Simulation summary

r²SCAN+U predicts that CrSnMoO6 (P42nm) (at 300 K) has a phonon frequency at 50% of cumulative κ_lat (grain size 100 nm) of 114 1/cm and a phonon frequency at 90% of cumulative κ_lat (grain size 100 nm) of 274 1/cm.
r2SCAN meta-GGA predicts that IrSi3As2 (P1) (at 300 K) has a phonon frequency at 50% of cumulative κ_lat (grain size 100 nm) of 81 1/cm and a phonon frequency at 90% of cumulative κ_lat (grain size 100 nm) of 130 1/cm.
r2SCAN meta-GGA predicts that swedenborgite (NaBe4SbO7) (temperature: 300 K) has a phonon frequency at 50% of cumulative κ_lat (grain size 100 nm) of 174 1/cm and a phonon frequency at 90% of cumulative κ_lat (grain size 100 nm) of 491 1/cm.
r²SCAN+rVV10 predicts that In2GaAs3 (I-4m2, tetragonal) (temperature: 300 K) has a phonon frequency at 50% of cumulative κ_lat (grain size 100 nm) of 56 1/cm and a phonon frequency at 90% of cumulative κ_lat (grain size 100 nm) of 130 1/cm.
r2SCAN meta-GGA gives Er3CrS6 (Pnnm, orthorhombic) (temperature: 600 K) a phonon frequency at 50% of cumulative κ_lat (grain size 100 nm) of 63 1/cm and a phonon frequency at 90% of cumulative κ_lat (grain size 100 nm) of 163 1/cm.
r2SCAN meta-GGA predicts that Ca2PdNbO6 (P2_1/m, monoclinic) (temperature: 600 K) has a phonon frequency at 50% of cumulative κ_lat (grain size 100 nm) of 85 1/cm and a phonon frequency at 90% of cumulative κ_lat (grain size 100 nm) of 326 1/cm.
r2SCAN meta-GGA predicts that ZnAl2GeN4 (I-42m, tetragonal) (temperature: 600 K) has a phonon frequency at 50% of cumulative κ_lat (grain size 100 nm) of 134 1/cm and a phonon frequency at 90% of cumulative κ_lat (grain size 100 nm) of 335 1/cm.
r²SCAN+rVV10 gives As2SeS2 (P2_1/c, monoclinic) (temperature: 300 K) a phonon frequency at 50% of cumulative κ_lat (grain size 100 nm) of 37 1/cm and a phonon frequency at 90% of cumulative κ_lat (grain size 100 nm) of 142 1/cm.
r²SCAN+U gives Ba3MnRu2O9 (P-3m1, trigonal) (temperature: 300 K) a phonon frequency at 50% of cumulative κ_lat (grain size 100 nm) of 81 1/cm and a phonon frequency at 90% of cumulative κ_lat (grain size 100 nm) of 208 1/cm.
r²SCAN+U predicts that TbCoO3 (terbium cobaltate) (Pnma, orthorhombic) (temperature: 600 K) has a phonon frequency at 50% of cumulative κ_lat (grain size 100 nm) of 79 1/cm and a phonon frequency at 90% of cumulative κ_lat (grain size 100 nm) of 308 1/cm.
r²SCAN+rVV10 gives SrCaCdP2 (Cmc21) (at 300 K) a phonon frequency at 50% of cumulative κ_lat (grain size 100 nm) of 52 1/cm and a phonon frequency at 90% of cumulative κ_lat (grain size 100 nm) of 168 1/cm.
r2SCAN meta-GGA predicts that SrRuN3 (P2/m) (at 600 K) has a phonon frequency at 50% of cumulative κ_lat (grain size 100 nm) of 63 1/cm and a phonon frequency at 90% of cumulative κ_lat (grain size 100 nm) of 228 1/cm.
r²SCAN+rVV10 gives BaSr2CaSb2O (I4mm, tetragonal) (temperature: 600 K) a phonon frequency at 50% of cumulative κ_lat (grain size 100 nm) of 48 1/cm and a phonon frequency at 90% of cumulative κ_lat (grain size 100 nm) of 148 1/cm.
r2SCAN meta-GGA predicts that Li2Si3O7 (lithium trisilicate) (Pbcm, orthorhombic) (temperature: 300 K) has a phonon frequency at 50% of cumulative κ_lat (grain size 100 nm) of 138 1/cm and a phonon frequency at 90% of cumulative κ_lat (grain size 100 nm) of 365 1/cm.
r²SCAN+rVV10 gives Pd3P2S8 (palladium thiophosphate) (P-3m1, trigonal) (temperature: 300 K) a phonon frequency at 50% of cumulative κ_lat (grain size 100 nm) of 41 1/cm and a phonon frequency at 90% of cumulative κ_lat (grain size 100 nm) of 220 1/cm.
r2SCAN meta-GGA predicts that CoSbS (P213) (at 600 K) has a phonon frequency at 50% of cumulative κ_lat (grain size 100 nm) of 85 1/cm and a phonon frequency at 90% of cumulative κ_lat (grain size 100 nm) of 131 1/cm.
r2SCAN meta-GGA gives HoNbO4 (C2/c) (at 300 K) a phonon frequency at 50% of cumulative κ_lat (grain size 100 nm) of 86 1/cm and a phonon frequency at 90% of cumulative κ_lat (grain size 100 nm) of 363 1/cm.
r2SCAN meta-GGA predicts that Zn2SiO5 (Imm2, orthorhombic) (temperature: 600 K) has a phonon frequency at 50% of cumulative κ_lat (grain size 100 nm) of 52 1/cm and a phonon frequency at 90% of cumulative κ_lat (grain size 100 nm) of 150 1/cm.
r2SCAN meta-GGA predicts that Ba3AlN3 (P6_3/m, hexagonal) (temperature: 300 K) has a phonon frequency at 50% of cumulative κ_lat (grain size 100 nm) of 46 1/cm and a phonon frequency at 90% of cumulative κ_lat (grain size 100 nm) of 221 1/cm.
r²SCAN+U predicts that CrF2 (chromous fluoride) (P2_1/c, monoclinic) (temperature: 300 K) has a phonon frequency at 50% of cumulative κ_lat (grain size 100 nm) of 91 1/cm and a phonon frequency at 90% of cumulative κ_lat (grain size 100 nm) of 344 1/cm.
r2SCAN meta-GGA gives inverse spinel magnesium indate (P4_122, tetragonal) (temperature: 600 K) a phonon frequency at 50% of cumulative κ_lat (grain size 100 nm) of 68 1/cm and a phonon frequency at 90% of cumulative κ_lat (grain size 100 nm) of 149 1/cm.
r²SCAN+rVV10 gives Cs3SbS3 (P2_13, cubic) (temperature: 300 K) a phonon frequency at 50% of cumulative κ_lat (grain size 100 nm) of 17 1/cm and a phonon frequency at 90% of cumulative κ_lat (grain size 100 nm) of 47 1/cm.
r2SCAN meta-GGA predicts that BaB4Se7 (Pmn21) (at 600 K) has a phonon frequency at 50% of cumulative κ_lat (grain size 100 nm) of 70 1/cm and a phonon frequency at 90% of cumulative κ_lat (grain size 100 nm) of 194 1/cm.
r²SCAN+rVV10 predicts that Sr2ZnSbP (P21/m) (at 600 K) has a phonon frequency at 50% of cumulative κ_lat (grain size 100 nm) of 49 1/cm and a phonon frequency at 90% of cumulative κ_lat (grain size 100 nm) of 109 1/cm.
r2SCAN meta-GGA gives Zn2GeAs4 (Pnma, orthorhombic) (temperature: 600 K) a phonon frequency at 50% of cumulative κ_lat (grain size 100 nm) of 43 1/cm and a phonon frequency at 90% of cumulative κ_lat (grain size 100 nm) of 95 1/cm.
r2SCAN meta-GGA gives Sm2O2(CN2) (P-3m1, trigonal) (temperature: 300 K) a phonon frequency at 50% of cumulative κ_lat (grain size 100 nm) of 91 1/cm and a phonon frequency at 90% of cumulative κ_lat (grain size 100 nm) of 179 1/cm.
r2SCAN meta-GGA predicts that BaPd(PO4)2 (R-3, rhombohedral) (temperature: 600 K) has a phonon frequency at 50% of cumulative κ_lat (grain size 100 nm) of 71 1/cm and a phonon frequency at 90% of cumulative κ_lat (grain size 100 nm) of 305 1/cm.
r²SCAN+U gives Li4FeSbO6 (C2, monoclinic) (temperature: 300 K) a phonon frequency at 50% of cumulative κ_lat (grain size 100 nm) of 76 1/cm and a phonon frequency at 90% of cumulative κ_lat (grain size 100 nm) of 274 1/cm.
r²SCAN+U predicts that CoMnSeO6 (C2/c, monoclinic) (temperature: 600 K) has a phonon frequency at 50% of cumulative κ_lat (grain size 100 nm) of 123 1/cm and a phonon frequency at 90% of cumulative κ_lat (grain size 100 nm) of 279 1/cm.
r2SCAN meta-GGA gives YMnAlS4 (Imma, orthorhombic) (temperature: 600 K) a phonon frequency at 50% of cumulative κ_lat (grain size 100 nm) of 54 1/cm and a phonon frequency at 90% of cumulative κ_lat (grain size 100 nm) of 200 1/cm.
r²SCAN+rVV10 predicts that NiGeSe3 (C2/m, monoclinic) (temperature: 300 K) has a phonon frequency at 50% of cumulative κ_lat (grain size 100 nm) of 68 1/cm and a phonon frequency at 90% of cumulative κ_lat (grain size 100 nm) of 126 1/cm.
r2SCAN meta-GGA predicts that Sr2(SO3)(SO4) (Cm, monoclinic) (temperature: 300 K) has a phonon frequency at 50% of cumulative κ_lat (grain size 100 nm) of 50 1/cm and a phonon frequency at 90% of cumulative κ_lat (grain size 100 nm) of 134 1/cm.